Calculated properties

Calculations on gaseous VMe3⁻ (anion of: trimethylvanadium) with ωB97M-V//ωB97X-D3(BJ) yield a ground-state spin multiplicity of 4.
With ωB97M-V//PBE0-D3(BJ), we obtain for gaseous SnI3 a ground-state spin multiplicity of 2.
With ωB97M-V//ωB97X-D3(BJ), we obtain for gaseous Mo(CH2SiH2CH2SiH2Cl)Cl4 a ground-state spin multiplicity of 2.
With ωB97M-V//ωB97X-D3(BJ), we obtain for gaseous Mo(allyl)⁻ (anion of: (allyl)molybdenum) (remark: a ground state's spin is unsure) a ground-state spin multiplicity of 5.
With ωB97M-V//ωB97X-D3(BJ), we obtain for gaseous ReCl3⁻ (anion of: rhenium trichloride) (remark: a ground state's spin is unsure; the ion may have a lower form) a ground-state spin multiplicity of 6.
With ωB97M-V//ωB97X-D3(BJ), we obtain for gaseous Mo(NtBu)(OH)2⁻ (anion of: (tert-butylimido)dihydroxomolybdenum) a ground-state spin multiplicity of 2.
With ωB97M-V//ωB97X-D3(BJ), we obtain for gaseous Mo(cod)(CO)4⁻ (anion of: tetracarbonyl(1,5-cyclooctadiene)molybdenum) a ground-state spin multiplicity of 2.
With ωB97M-V//PBE0-D3(BJ), we obtain for gaseous Ru(CH2CHCHCH2)(CO)3 a ground-state spin multiplicity of 1.
Calculations on gaseous InMe(tBu)⁻ (anion of: (tert-butyl)(methyl)indium) with ωB97M-V//ωB97X-D3(BJ) yield a ground-state spin multiplicity of 1.
With ωB97M-V//PBE0-D3(BJ), we obtain for gaseous MoCl(NMe2)4 a ground-state spin multiplicity of 2.
With ωB97M-V//ωB97X-D3(BJ), we obtain for gaseous HfCpMe2⁺ (cation of: (cyclopentadienyl)dimethylhafnium) a ground-state spin multiplicity of 1.
Calculations on gaseous SbCl2 with ωB97M-V//PBE0-D3(BJ) yield a ground-state spin multiplicity of 2.
Calculations on gaseous PbF3⁺ (cation of: lead trifluoride) with ωB97M-V//ωB97X-D3(BJ) yield a ground-state spin multiplicity of 1.
With ωB97M-V//ωB97X-D3(BJ), we obtain for gaseous NiH2 (name: nickel dihydride) (remark: a ground state's spin is unsure) a ground-state spin multiplicity of 3.
With ωB97M-V//PBE0-D3(BJ), we obtain for gaseous [NiBr2]2 (remark: spin-contaminated; a ground state's spin is unsure) a ground-state spin multiplicity of 1.
Calculations on gaseous NbI4 with ωB97M-V//PBE0-D3(BJ) yield a ground-state spin multiplicity of 2.
Calculations on gaseous B(AsH3) (name: (arsine)boron) with ωB97M-V//ωB97X-D3(BJ) yield a ground-state spin multiplicity of 2.
Calculations on gaseous MoO2I⁻ (anion of: iododioxomolybdenum) with ωB97M-V//ωB97X-D3(BJ) yield a ground-state spin multiplicity of 3.
With ωB97M-V//ωB97X-D3(BJ), we obtain for gaseous WH3⁺ (rearranged, cation of: tungsten trihydride) (remark: a ground state's spin is unsure) a ground-state spin multiplicity of 5.
With ωB97M-V//PBE0-D3(BJ), we obtain for gaseous HfF (remark: spin-orbit coupling is treated only roughly) a ground-state spin multiplicity of 2.
With ωB97M-V//ωB97X-D3(BJ), we obtain for gaseous MoO2Et⁺ (cation of: ethyldioxomolybdenum) a ground-state spin multiplicity of 1.
With ωB97M-V//ωB97X-D3(BJ), we obtain for gaseous IO2⁺ (cation of: iodine dioxide) (remark: spin-contaminated) a ground-state spin multiplicity of 1.
Calculations on gaseous IrCp(CO)(thf) (thf: tetrahydrofuran) with ωB97M-V//PBE0-D3(BJ) yield a ground-state spin multiplicity of 1.
With ωB97M-V//ωB97X-D3(BJ), we obtain for gaseous InH(OH2) (name: aquahydridoindium) a ground-state spin multiplicity of 1.